First-principles data

orthorhombic NaOsO3 (Pnma) | DFT (r2SCAN) | mean Bader charge (Na): 0.89 e | mean Bader charge (Os): 2.39 e | mean Bader charge (O): -1.09 e
NpHAt2 (R3m) | r²SCAN+rVV10 | energy above hull: 0.0 meV/atom | density: 9.15 g/cm³ | formation energy with spin-orbit coupling: -0.869 eV/atom
triclinic C16H24N6O10 (P-1) | r²SCAN+rVV10 shifted to the HSE06 gap | calculated onset above band gap: 0.03 eV | onset of direct absorption at 10 per μm: 2.35 eV | direct absorption at 589 nm: 0.00 per μm | efficiency of an ideal solar cell 0.5 μm thick by direct absorption: 15.1 %
VCoPt3 (C2/c) | DFT (r2SCAN) | states at the Fermi level per eV per atom of its element (V 3d): 1.21 | states at the Fermi level per eV per atom of its element (Co 3d): 0.80 | states at the Fermi level per eV per atom of its element (Pt 5d): 0.40
tetragonal CrPt2Zn (I4/mmm) | DFT (r2SCAN) | sizes of spin moments (with spin-orbit coupling, Cr): 3.08 μB
rhombohedral AgPdSe2 (R-3m) | DFT (r2SCAN) | states at the Fermi level per eV per atom of its element (Ag 4d): 0.054 | states at the Fermi level per eV per atom of its element (Pd 4d): 0.59 | states at the Fermi level per eV per atom of its element (Se 4p): 0.47
orthorhombic Er2Ru3Ge5 (Ibam) | DFT (r2SCAN) | mean Bader charge (Er): 1.67 e | mean Bader charge (Ru): -0.76 e | mean Bader charge (Ge): -0.21 e
orthorhombic SrCu2S2 (Pnma) | r²SCAN shifted to the HSE06 gap | calculated onset above band gap: 0.10 eV | onset of direct absorption at 10 per μm: 2.86 eV | direct absorption at 589 nm: 1.1 per μm | efficiency of an ideal solar cell 0.5 μm thick by direct absorption: 19.8 %
tetragonal YZrRuIr (P4mm) | DFT (r2SCAN) | width of hyperbolic range: 0.00 eV | mean interband ε2 from 800 to 2500 nm: 48
orthorhombic TiRuP (Pnma) | DFT (r2SCAN) | resistivity times mean free path along worst axis: 20.7 ×10⁻¹⁶ Ω m²
cubic NaRaIrH6 (F-43m) | DFT (r2SCAN) | mean Bader basin volume (Na): 11.0 Å³ | mean Bader basin volume (Ra): 30.2 Å³ | mean Bader basin volume (Ir): 20.8 Å³ | mean Bader basin volume (H): 10.7 Å³
monoclinic GeNTe (C2/m) | r²SCAN+rVV10 | mean electron effective mass: 0.12 electron masses